At the r²SCAN level, Vac_O-Vac_O in monoclinic HfZrO₄ [Pc] (polar orthorhombic phase, Hf and Zr in alternate (001) planes, charge +2, on the O site with 2 Hf at 2.04 to 2.13 Å and 1 Zr at 2.17 Å and the O site with 2 Hf at 2.12 to 2.24 Å and 2 Zr at 2.15 to 2.26 Å, atom: Zr with 6 O at 2.04 to 2.24 Å, 2.2 Å from the defect) (remark: the vacancy's electrons may be shared out unevenly) shows a net Bader charge on Zr in the ground state of 2.17 e and a Zr Bader charge variation ΔQ with respect to the perfect lattice of -0.50 e. According to transition-state theory on r²SCAN+rVV10, bis(tert-butylimido)bis(dimethylamido)molybdenum adsorbed on methylated amorphous SiO₂ as a model for SiOCH, with 2.8 Si–CH₃ nm⁻² and 1.4 OH nm⁻² (1.45 nm² cell) (remark: not checked against measurements; one patch of a glass that a learned potential made; the slab may have a lower form) has a kB T² d ln k_des/dT for molecular desorption at 250 °C of 0.97 eV, a log10 of the frequency factor for molecular desorption in s⁻¹ at 250 °C of 20.2, a 150 °C rate constant for desorption as the intact molecule, as log10(k/s⁻¹) of 8.6, a 250 °C rate constant for desorption as the intact molecule, as log10(k/s⁻¹) of 10.8 and a 350 °C rate constant for desorption as the intact molecule, as log10(k/s⁻¹) of 12.3. According to LAK on r²SCAN geometries, a metal with a share of the trapped electrons at interstitial H (charge -1; with two electrons trapped on metals) in In-Ga-Zn oxide (amorphous, 1:2:1 metal atomic ratio) (remark: such values missed their lab check; a learned potential made the glass; some sites may ionize in a larger cell; most sites include a lasting rearrangement of the glass; most sites are probably less stable than at charge +1) has a mean absolute ⁷¹Ga quadrupolar coupling constant C_Q over 8 sites where that atom is Ga of 17.6 MHz, a minimum magnitude of C_Q(⁷¹Ga) over 8 such Ga sites of 8.6 MHz, a ⁷¹Ga nuclear quadrupole coupling constant C_Q (largest absolute value, 8 sites with Ga in that position) of 27.5 MHz and a ⁷¹Ga NMR C_Q magnitude spread (1σ, 8 sites where that atom is Ga) of 7.3 MHz. According to r²SCAN, an In atom (bonded to 5 O at 2.02 to 2.26 Å) in low-density a-InGaZnO₄ (ρ = 5.24 g/cm³) (defect-free, quenched sample 6) (remark: such values missed their lab check, which had only other elements; a learned potential made the glass) has a ¹¹⁵In quadrupole coupling C_Q (eQV_zz/h) of -350 MHz and a quadrupolar asymmetry of 0.44. At the HSE06 level, Ta on Hf's site in HfO2 [Pca21] (net spin 0 μB at charge -3 and 1 μB at charge -4) (remark: such energies were too low in their lab check) shows a vertical defect-to-conduction-band transition energy, initial charge -4 of 1.77 eV and a vertical optical emission energy, defect to valence band, charge -4 before capture of 4.31 eV. At the optB88-vdW//rev-vdW-DF2 level, the reaction Ir(acac)(CO)2(g) → Ir(s) + 3/2 C2H4(g) + 4 CO(g) + 1/2 H2(g) (acac: acetylacetonate) (remark: this method missed its lab check, putting depositions too far uphill) shows a ΔE_elec of reaction of 4.69 eV, a reaction free energy at 200 °C with each gas at 1 bar of 0.62 eV, a reaction free energy at 300 °C with each gas at 1 bar of -0.13 eV and a reaction free energy at 400 °C with each gas at 1 bar of -0.87 eV. At the r²SCAN with HSE06 band edges level, B_O in tetragonal perovskite BaTiO₃ (on the 1b site with 2 Ti neighbours at a mean 2.05 Å) (remark: the perfect host is probably unstable at 0 K; not converged with the cell's size; a charge may not be stable; the host's gap is unsure) shows an ε(-2/-3) − Ev of 3.29 eV and an Ec − ε(-2/-3) of 0.01 eV. At the CCSD(T)//ωB97X-D3(BJ) level, the protonolysis reaction TiI₄(g) + H₂O₂(g) → Ti(OOH)I₃(g) + HI(g) (remark: the same calculation in ωB97M-V missed its lab check on transition metals' reaction enthalpies) shows a ΔrH(298 K) of -10.4 kJ/mol. At the RPBE//rev-vdW-DF2 level, Ti(C₂H₅)F₃* → TiF₃* + C₂H₅* on the Al-terminated γ-TiAl (110) surface shows a barrier height from the adsorbed reactant to the transition state of 0.97 eV. At the CCSD(T)//PBE0-D3(BJ) level, the gas-phase reaction PtI2 → PtI + I (remark: not checked against measurements; a large T1 diagnostic; the program warned about an electronic state; spin-orbit coupling is treated only roughly) shows a ΔrH(298 K) of 221.3 kJ/mol. According to ωB97X-D3(BJ), gaseous CH2Br2⁻ (doublet, in loosely held pieces, anion of: dibromomethane) has a zero-point vibrational energy of 0.630 eV, a lowest harmonic frequency of 38 cm^-1 and a max. harmonic vib. freq. of 3302 cm^-1. According to scalar-relativistic LDA, the isolated neutral V–Tc diatomic system (lowest electronic state found, classical scattering by the repulsive part of the potential, by centre-of-mass energy) (remark: not checked against measurements) has a MTCS at 100 eV of 3.43 Å², a MTCS at 300 eV of 2.30 Å², a MTCS at 1000 eV of 1.33 Å² and a MTCS at 3000 eV of 0.686 Å². According to r²SCAN, Zn_Ni at the Σ5 (310)[001] STGB of CsCl-type NiAl (substituting on the most open Ni site, one solute atom per 0.78 nm²) (remark: not checked against measurements) has a solute binding energy relative to a substitutional site in bulk NiAl, negative if bound of -0.45 eV. According to LAK + Boltzmann transport with a constant mean free path, CaZn11 [I41/amd] (r2SCAN structure) (remark: the same calculation in r2SCAN missed its lab check; the mean Hall coefficient's sign depends on the scattering that is assumed) has an ordinary Hall effect (OHE) coefficient in a weak a-axis magnetic field at 295 K (negative for electrons) of 1.95 ×10⁻¹⁰ m³/C, a RH (ordinary, B → 0, B ∥ c, T = 295 K, negative if electron-like) of 2.95 ×10⁻¹⁰ m³/C and a 295 K ordinary Hall coeff. (low field, avg. over directions, − for electrons, + for holes) of 2.28 ×10⁻¹⁰ m³/C. At the HSE06 level, Tc on Si's site in zinc-blende SiGe [F-43m] (an ordered alloy, net spin 1 μB at charge 0 and 0 μB at charge -1) (remark: from an extrapolated curve; such barriers missed their lab check, and real ones can be far lower) shows a height of the crossing point above the initial-state minimum in the configuration coordinate diagram, hole capture at q = -1 of 0.76 eV. At the optB88-vdW//r²SCAN+rVV10 level, the reaction Mo(NtBu)2(NMe2)2 → Mo(NtBu)2(NMe2)* + NMe2* (Mo(NtBu)2(NMe2)2 = bis(tert-butylimido)bis(dimethylamido)molybdenum) at a full inhibitor layer of bis(dimethylamino)dimethylsilane (bound by SiMe2(NMe2)2 → SiC6H17N2* + ½ H2; 2.0 per nm²) on clean Mo(110) (1.54 nm² cell) (remark: not checked against measurements; a higher saddle may lie on the way; an unconfirmed saddle; the inhibitors move aside, over an unknown barrier) shows a saddle-point energy relative to the isolated reactants of 2.52 eV, an activation energy from the adsorbed state of 3.54 eV and a change in transition-state energy due to the inhibitor (inhibited − uninhibited, most favorable site on each) of 6.55 eV. According to ωB97M-V//ωB97X-D3(BJ), the gas-phase dissociative ionization e⁻ + SiMeBr → SiMe⁺ + Br + 2 e⁻ (remark: not checked against measurements) has a thermochemical onset at 0 K of 10.65 eV. According to B2GP-PLYP-D3(BJ)//ωB97X-D3(BJ), the gas-phase dissociative electron attachment e⁻ + CuH(dmap) → Cu(dmap) + H⁻ (dmap: 1-dimethylamino-2-propoxo) (remark: not checked against measurements) has a thermochemical onset at 0 K of 1.14 eV. At the CCSD(T)//ωB97X-D3(BJ) level, dissociative electron attachment to gas-phase CrO₂(OH) yielding O⁻ and CrO(OH) (remark: not checked against measurements; some of this molecule's thresholds have a large triples correction; spin-contaminated) shows a thermochemical onset at 0 K of 3.58 eV. At the r²SCAN level, Si-site W at the commensurate tetragonal WSi₂(110)/TiN(111) heterointerface, N-terminated on the TiN side (substituting on the most compressed Si site, one antisite atom per 0.71 nm², matched at 4:9 surface cells, rotated by 0.2°, TiN strained by 1.2% and 0.4%) (remark: not checked against measurements; an idealized interface, with no sites tried inside the TiN) shows a solute binding energy relative to a substitutional site in bulk WSi₂, negative if bound of -2.98 eV. At the r²SCAN+rVV10 level, HBr-modified wurtzite ZnO(10-10) (6.0 molecules/nm² adsorbed on the clean surface) (1.34 nm² cell) (remark: a rebuilt layer, which a real surface needn't reach; from a provisional projection) shows an initial-state average ICOHP of the back bonds to Zn left unbroken, for surface O that gains 1 added H neighbors of -2.48 eV and a back-bond strength as mean ICOHP after modification, intact O–Zn bonds of surface O bonded to 1 added H of -1.73 eV. According to r²SCAN+rVV10, C on Cl's site in free-standing monolayer BiOCl (remark: the same atoms are lower as another defect; one charge is never the lowest in HSE06 (negative U); such values missed their lab check) has an ε(+2/+1) − Ev of 2.44 eV, an Ec − ε(+2/+1) of 0.75 eV, a charge-state transition energy E(+2/+1) on the absolute vacuum scale of -5.27 eV, an ε(+1/0) − Ev of 3.01 eV, an Ec − ε(+1/0) of 0.18 eV and a charge-state transition energy E(+1/0) on the absolute vacuum scale of -4.70 eV. According to HSE06 on r²SCAN geometries, the intrinsic SF on (111) in cubic CdSe [F-43m] has a fault energy per unit area of -1.0 mJ/m². According to r²SCAN+rVV10, one W adatom on free-standing monolayer 1H-MoS₂ with two S vacancies, one per face at the closest possible separation, under 2% biaxial tensile strain (remark: not checked against measurements) has a through-sheet diffusion barrier from where the atom lands of 2.12 eV.